Simulation summary

| compound | space group | case | measured | method | remark | result |
|---|---|---|---|---|---|---|
| SnTiO3 | P21/m | - | - | GGA-PBEsol | - | mh* (harmonic average over directions) 1.215 m₀; G_VRH 27.45 GPa; Young's modulus E in the Hill approximation 68.26 GPa; νH 0.243; polycrystalline longitudinal sound velocity 4.009 km/s |
| Fe₂Co₂PtNi | P-3m1, #164 | (10-10)-oriented surface, t_film = 14.0 Å | - | HSE06 hybrid DFT | doubtful: it includes the strain energy of another functional's geometry | γ_surf 2.06 J m-2 |
| ordered MoP₁.₅As₀.₅ | Cm, #8 | neutral antisite As on the P sublattice (As_P) (next to 1 As and 4 Mo), vs. pure elements, 36 atoms/cell | - | r2SCAN meta-GGA | - | formation energy E_f 0.76 eV |
| MgCd₃S₂Se₂ | Amm2, #38 | neutral antisite Se on the S sublattice (Se_S) (next to 4 Cd), vs. pure elements, 32 atoms/cell | - | r2SCAN meta-GGA | - | formation energy E_f 0.16 eV |
| Ta₃Mo | I4/mmm, #139 | neutral Ta vacancy (V_Ta) (site 3 of 3), in the molybdenum-rich limit, using a cell of 32 atoms | - | r2SCAN meta-GGA | - | formation energy E_f 2.76 eV |
| SrCaNi3 | P3m1 | (11-20) surface, 6.0 Å film | - | WC | - | DOS near EF (about ±0.2 eV) 1.141 states/eV per atom; spin polarization near EF -29.94 %; largest atomic spin magnetic moment 0.413 μ_B |
| Co₂Pd₆Ni | Fmmm, #69 | (100)-oriented surface, t_film = 5.7 Å | - | EAM (force field) | - | γ_surf 1.70 J m-2 |
| CsSrBi | P4/nmm, #129 | - | - | GGA-PBEsol | doubtful | mh* (harmonic average over directions) 0.913 m₀ |
| Ca₂Ni₃AlSi₄ | P-4m2, #115 | - | - | r2SCAN meta-GGA | - | lattice parameter along the a axis 3.944 Å; c 10.01 Å |
| Ge₃C | R-3m, #166 | - | - | GGA-PBEsol | - | calculated bandgap energy 0.00 eV |
| CaGe3 | I4/mmm | - | - | DFT-LDA | doubtful: it includes the strain energy of another functional's geometry | E_f -0.36 eV per atom |
| SrLaAgS₂Te | Cmcm, #63 | neutral antisite S on the Ag sublattice (S_Ag), periodic cell with 36 atoms | - | r²SCAN0 | - | calculated widest band gap in the vicinity of the Fermi level 1.381 eV; net μ_spin per cell 1 μ_B; largest atomic spin magnetic moment 0.229 μ_B |
| ZrMo₂SiC₄ | P3m1, #156 | (11-20)-oriented surface, t_film = 5.1 Å | - | GGA-PBEsol | - | electron work function 4.13 eV |
| orthorhombic-II hafnium dioxide | - | W incorporated on the Hf sublattice (W_Hf), 1 out of 8 | undoped HfO2 (phase not stated): band gap 5.8 eV (approximate) | GGA-PBEsol | - | calculated widest band gap in the vicinity of the Fermi level 2.037 eV; calculated energy gap between occupied and unoccupied states 0.287 eV |
| KAuH₃ | I4/mmm, #139 | - | - | HSE06 hybrid DFT | - | calculated widest band gap in the vicinity of the Fermi level 2.395 eV; calculated energy gap between occupied and unoccupied states 2.395 eV |
| Ti₂WAl₉ | Fmmm, #69 | - | - | r²SCAN+SOC | - | DOS near EF (about ±0.4 eV) 0.277 states/eV per atom |
| AgBiSTe | P4/nmm, #129 | (100)-oriented surface, t_film = 9.4 Å | - | GGA-PBEsol | - | valence band maximum below the vacuum level 5.06 eV |
| Bi₂Sb₂Te₃ | R-3m, #166 | (11-20)-oriented surface, t_film = 8.7 Å | - | HISS | doubtful: it includes the strain energy of another functional's geometry | γ_surf 0.31 J m-2 |
| Sc₂VO₅ | I-4, #82 | Nb incorporated on the vanadium sublattice (Nb_V) (4-fold site), 1 out of 5 | - | GGA-PBEsol | - | DOS near EF (about ±0.4 eV) 0.242 states/eV per atom; spin polarization near EF 98.34 %; net μ_spin per cell 5 μ_B; largest atomic spin magnetic moment 0.962 μ_B |
| Ag₂Ga₂S₃O | C2, #5 | - | - | HSE06 hybrid DFT | - | E_f -0.76 eV per atom |
| TaW₂Mo₄ | I4mm, #107 | (110)-oriented surface, t_film = 11.1 Å | - | GGA-PBEsol | doubtful | DOS near EF (about ±0.2 eV) 0.724 states/eV per atom |
| Zr₅Te₄ | I4/m, #87 | (101)-oriented surface, t_film = 14.3 Å | - | r2SCAN meta-GGA | - | electron work function 3.45 eV |
| V₁₁Ru | C2/m, #12 | Ti incorporated on the vanadium sublattice (Ti_V) (site 1 of 5), 1 out of 22 | - | HSE06 hybrid DFT | - | DOS near EF (about ±0.4 eV) 0.986 states/eV per atom |
| Ca₄BiTe₂Br | I4/mmm, #139 | Sb incorporated on the Te sublattice (Sb_Te), 1 out of 10 | - | r²SCAN+D4 | doubtful | net μ_spin per cell 0.246 μ_B; largest atomic spin magnetic moment 0.044 μ_B |